Computed values

According to r2SCAN, a sheet of VOBr has an E_vac − E_CBM of 5.30 eV. According to rSCAN, a sheet of MgPbO2 (+3% biaxial strain in its plane) (remark: doubtful) has an E_vac − E_CBM of 1.90 eV.